ruthenium vanadium oxide (RuVO₄) (space group P2₁/c) (+2% biaxial strain in the (001) plane) was studied in DFT (PBEsol), where its lattice constant a equals 4.880 angstrom, its b-axis lattice constant equals 4.864 angstrom, its lattice parameter c equals 4.694 angstrom, its theoretical density equals 6.438 g/cc, its average nearest-neighbor distance equals 1.939 angstrom and its smallest first-neighbour distance of ruthenium equals 1.982 angstrom.